clean Ru(0001), reaction Ru(tmm)(CO)3 → Ru(tmm)(CO)2* + CO* (Ru(tmm)(CO)3 = tricarbonyl(trimethylenemethane)ruthenium) at a full inhibitor layer of trimethylamine (bound by NMe3 → C3H8N* + ½ H2; 3.2 per nm²), less one molecule per cell,, in-plane cell area 1.57 nm² | r2SCAN+rVV10 (remark: the inhibitors move aside, over an unknown barrier) | shorter forming-or-breaking Ru-C distance at the TS: 2.06 Å | longer of the two reacting Ru-C distances at the TS: 2.78 Å | distance between the two reacting ruthenium atoms at the transition state: 2.81 Å
bare TiN(100), reaction Ru(dmbd)(CO)3 → Ru(dmbd)(CO)2* + CO* (Ru(dmbd)(CO)3 = tricarbonyl(2,3-dimethylbutadiene)ruthenium) at a full inhibitor layer of ethanol (bound by EtOH → C2H5O* + ½ H2; 6.7 per nm²), 1.78 nm² cell | r2SCAN+rVV10 (remark: an unconfirmed saddle) | reacting Ru···C separation at the transition state: 3.30 Å | reacting C···Ti separation at the transition state: 3.47 Å